Computed values

BiRuO4 (space group P2_1/c, no. 14) by r²SCAN => Bi 6s orbital occupancy per atom 1.8, VBM-referenced center of mass of the occupied Bi 6s partial DOS -8.64 eV, Bi 6p orbital occupancy per atom 1.2, VBM-referenced center of mass of the occupied Bi 6p partial DOS -4.46 eV, Ru 4d orbital occupancy per atom 5.6, VBM-referenced center of mass of the occupied Ru 4d partial DOS -4.35 eV
YSnF7 (space group P2_1/c, no. 14) by r²SCAN => Y 4d orbital occupancy per atom 0.9, VBM-referenced center of mass of the occupied Y 4d partial DOS -2.24 eV, Sn 5s orbital occupancy per atom 0.5, VBM-referenced center of mass of the occupied Sn 5s partial DOS -5.64 eV, Sn 5p orbital occupancy per atom 0.6, VBM-referenced center of mass of the occupied Sn 5p partial DOS -3.28 eV
C4H12AgNSe5 (space group Cc, no. 9) by r2SCAN+rVV10 => Ag 4d orbital occupancy per atom 9.8, VBM-referenced center of mass of the occupied Ag 4d partial DOS -3.46 eV, C 2p orbital occupancy per atom 3.0, VBM-referenced center of mass of the occupied C 2p partial DOS -6.92 eV, N 2p orbital occupancy per atom 2.3, VBM-referenced center of mass of the occupied N 2p partial DOS -7.93 eV
Ni4BP (space group C2/c, no. 15) by r²SCAN => Ni 3d orbital occupancy per atom 8.8, occupied Ni 3d band centre relative to EF -2.36 eV, B 2p orbital occupancy per atom 2.8, occupied B 2p band centre relative to EF -5.53 eV, P 3p orbital occupancy per atom 3.8, occupied P 3p band centre relative to EF -5.94 eV
RhZnIn (space group P-62m) by r²SCAN => Rh 4d orbital occupancy per atom 8.7, occupied Rh 4d band centre relative to EF -2.33 eV, Zn 3d orbital occupancy per atom 10, occupied Zn 3d band centre relative to EF -7.37 eV, In 5s orbital occupancy per atom 1.2, occupied In 5s band centre relative to EF -6.11 eV
ScNi2 (space group Fd-3m) by r²SCAN => Sc 3d orbital occupancy per atom 2.0, occupied Sc 3d band centre relative to EF -2.39 eV, Ni 3d orbital occupancy per atom 8.9, occupied Ni 3d band centre relative to EF -2.14 eV
C4H9N7 (space group P2_1/m, no. 11) by r2SCAN+rVV10 => C 2p orbital occupancy per atom 2.8, VBM-referenced center of mass of the occupied C 2p partial DOS -3.91 eV, H 1s orbital occupancy per atom 0.6, VBM-referenced center of mass of the occupied H 1s partial DOS -5.76 eV, N 2p orbital occupancy per atom 3.5, VBM-referenced center of mass of the occupied N 2p partial DOS -3.77 eV
K2NaSbSe4 (space group I-42m, no. 121) by r2SCAN+rVV10 => K 3p orbital occupancy per atom 6.0, VBM-referenced center of mass of the occupied K 3p partial DOS -13.12 eV, Sb 5s orbital occupancy per atom 1.4, VBM-referenced center of mass of the occupied Sb 5s partial DOS -9.91 eV, Sb 5p orbital occupancy per atom 2.6, Se 4p orbital occupancy per atom 4.8
Zr2As5 (space group Cmcm) by r2SCAN+rVV10 => Zr 4d orbital occupancy per atom 3.0, occupied Zr 4d band centre relative to EF -2.65 eV, As 4s orbital occupancy per atom 1.7, occupied As 4s band centre relative to EF -10.72 eV, As 4p orbital occupancy per atom 3.4, occupied As 4p band centre relative to EF -3.10 eV
Sr4Ti3MoO12 (space group C2/m, no. 12) by r2SCAN+U => Ti 3d orbital occupancy per atom 1.9, VBM-referenced center of mass of the occupied Ti 3d partial DOS -4.54 eV, Mo 4d orbital occupancy per atom 3.7, VBM-referenced center of mass of the occupied Mo 4d partial DOS -4.26 eV, O 2p orbital occupancy per atom 5.1, VBM-referenced center of mass of the occupied O 2p partial DOS -3.63 eV
La4AuSe2S (space group P2/m, no. 10) by r2SCAN+rVV10 => La 5d orbital occupancy per atom 2.2, occupied La 5d band centre relative to EF -2.73 eV, La 4f orbital occupancy per atom 0.2, occupied La 4f band centre relative to EF -2.66 eV, Au 5d orbital occupancy per atom 9.5, occupied Au 5d band centre relative to EF -5.24 eV
Tb5Ge3B (space group P6_3/mcm, no. 193) by r²SCAN => B 2p orbital occupancy per atom 2.3, occupied B 2p band centre relative to EF -1.23 eV
C15H11NO2 (space group P-1, no. 2) by r2SCAN+rVV10 => C 2p orbital occupancy per atom 2.7, VBM-referenced center of mass of the occupied C 2p partial DOS -4.49 eV, H 1s orbital occupancy per atom 0.7, VBM-referenced center of mass of the occupied H 1s partial DOS -5.23 eV, O 2p orbital occupancy per atom 4.6, VBM-referenced center of mass of the occupied O 2p partial DOS -3.30 eV
Ti3Cu4Si6 (space group I4/mmm) by r²SCAN => Ti 3d orbital occupancy per atom 3.2, occupied Ti 3d band centre relative to EF -2.07 eV, Cu 3d orbital occupancy per atom 9.7, occupied Cu 3d band centre relative to EF -4.15 eV, Si 3p orbital occupancy per atom 3.1, occupied Si 3p band centre relative to EF -4.14 eV
perovskite RbUO3 by r2SCAN+U => Rb 4p orbital occupancy per atom 5.9, VBM-referenced center of mass of the occupied Rb 4p partial DOS -9.67 eV, U 6d orbital occupancy per atom 1.6, VBM-referenced center of mass of the occupied U 6d partial DOS -3.56 eV, U 5f orbital occupancy per atom 2.5, VBM-referenced center of mass of the occupied U 5f partial DOS -1.42 eV
CaPdAl2 (space group Cmcm, no. 63) by r²SCAN => Pd 4d orbital occupancy per atom 9.4, occupied Pd 4d band centre relative to EF -3.96 eV, Al 3p orbital occupancy per atom 2.5, occupied Al 3p band centre relative to EF -2.67 eV
ordered YNi2As1.5P0.5 (space group P-4m2, no. 115) by r²SCAN => Y 4d orbital occupancy per atom 2.2, occupied Y 4d band centre relative to EF -3.40 eV, Ni 3d orbital occupancy per atom 8.9, occupied Ni 3d band centre relative to EF -2.40 eV, As 4s orbital occupancy per atom 1.6, occupied As 4s band centre relative to EF -12.25 eV
Pd2ZrGa (space group Fm-3m) by r²SCAN => Ga 4p orbital occupancy per atom 2.5, occupied Ga 4p band centre relative to EF -3.13 eV
lithium titanium silicate (Li2TiSiO5) (space group P4/nmm, no. 129) by r²SCAN => Ti 3d orbital occupancy per atom 2.0, VBM-referenced center of mass of the occupied Ti 3d partial DOS -2.99 eV, Si 3p orbital occupancy per atom 0.9, VBM-referenced center of mass of the occupied Si 3p partial DOS -4.26 eV, O 2p orbital occupancy per atom 5.1, VBM-referenced center of mass of the occupied O 2p partial DOS -2.47 eV
EuAg (space group Pnma, no. 62) by r²SCAN => Eu 5d orbital occupancy per atom 1.5, occupied Eu 5d band centre relative to EF -1.91 eV, Eu 4f orbital occupancy per atom 6.9, occupied Eu 4f band centre relative to EF -0.43 eV, Ag 4d orbital occupancy per atom 9.8, occupied Ag 4d band centre relative to EF -5.14 eV
La2SbN (space group P4/nmm, no. 129) by r2SCAN+rVV10 => La 5d orbital occupancy per atom 1.6, occupied La 5d band centre relative to EF -2.29 eV, La 4f orbital occupancy per atom 0.2, occupied La 4f band centre relative to EF -1.70 eV, Sb 5s orbital occupancy per atom 1.6, occupied Sb 5s band centre relative to EF -8.36 eV
MgPtAgZn (space group F-43m, no. 216) by r²SCAN => Pt 5d orbital occupancy per atom 9.4, occupied Pt 5d band centre relative to EF -3.22 eV, Ag 4d orbital occupancy per atom 9.9, occupied Ag 4d band centre relative to EF -5.48 eV, Zn 3d orbital occupancy per atom 10, occupied Zn 3d band centre relative to EF -7.54 eV
CrMnFe2N (space group P4/mmm, no. 123) by r²SCAN => Cr 3d orbital occupancy per atom 4.9, occupied Cr 3d band centre relative to EF -2.48 eV, Mn 3d orbital occupancy per atom 5.7, occupied Mn 3d band centre relative to EF -2.64 eV, Fe 3d orbital occupancy per atom 6.7, occupied Fe 3d band centre relative to EF -2.57 eV
LaYNiCu (space group Amm2, no. 38) by r²SCAN => Ni 3d orbital occupancy per atom 8.9, occupied Ni 3d band centre relative to EF -1.75 eV, Cu 3d orbital occupancy per atom 9.7, occupied Cu 3d band centre relative to EF -3.38 eV
Rb2AgBi (space group Cmcm, no. 63) by r2SCAN+rVV10 => Bi 6p orbital occupancy per atom 4.5, VBM-referenced center of mass of the occupied Bi 6p partial DOS -0.77 eV
La7Pt2Te2 (space group Imm2, no. 44) by r²SCAN => La 5d orbital occupancy per atom 2.2, occupied La 5d band centre relative to EF -1.82 eV, La 4f orbital occupancy per atom 0.1, occupied La 4f band centre relative to EF -1.88 eV, Pt 5d orbital occupancy per atom 8.8, occupied Pt 5d band centre relative to EF -3.49 eV
ScNiAs (space group P6_3mc, no. 186) by r²SCAN => As 4p orbital occupancy per atom 4.0, occupied As 4p band centre relative to EF -4.71 eV
YCoNiGe2 (space group I-4m2) by r²SCAN => Ge 4s orbital occupancy per atom 1.4, occupied Ge 4s band centre relative to EF -9.42 eV, Ge 4p orbital occupancy per atom 3.1, occupied Ge 4p band centre relative to EF -3.60 eV
C12H9BrN2 (space group P-1) by r2SCAN+rVV10 => C 2p orbital occupancy per atom 2.7, VBM-referenced center of mass of the occupied C 2p partial DOS -5.16 eV, H 1s orbital occupancy per atom 0.7, VBM-referenced center of mass of the occupied H 1s partial DOS -6.04 eV, N 2p orbital occupancy per atom 3.3, VBM-referenced center of mass of the occupied N 2p partial DOS -4.97 eV
Zr6PtSi2 (space group P-62m, no. 189) by r²SCAN => Zr 4d orbital occupancy per atom 3.1, occupied Zr 4d band centre relative to EF -1.64 eV, Pt 5d orbital occupancy per atom 8.7, occupied Pt 5d band centre relative to EF -4.41 eV, Si 3p orbital occupancy per atom 3.1, occupied Si 3p band centre relative to EF -2.52 eV
Tl2AgGeBr5 (space group Cmc21) by r2SCAN+rVV10 => Tl 6s orbital occupancy per atom 2.0, VBM-referenced center of mass of the occupied Tl 6s partial DOS -3.85 eV, Tl 6p orbital occupancy per atom 0.8, Ag 4d orbital occupancy per atom 9.9, VBM-referenced center of mass of the occupied Ag 4d partial DOS -2.23 eV, Ge 4s orbital occupancy per atom 1.9
Ag2InSiTe4 (space group Fmm2) by r2SCAN+rVV10 => Ag 4d orbital occupancy per atom 9.9, occupied Ag 4d band centre relative to EF -4.55 eV, In 5s orbital occupancy per atom 1.4, occupied In 5s band centre relative to EF -5.21 eV, In 5p orbital occupancy per atom 1.6, Si 3p orbital occupancy per atom 2.5